DFT results

Q: What does DFT-r2SCAN give for Sr2Mg2AgP3 [P6_3/mmc]?
A: The calculated density is 3.78 g/cm3, the E_hull (compound itself excluded from the hull) is 3 meV atom⁻¹ and the energy of cohesion is 3.56 eV atom⁻¹.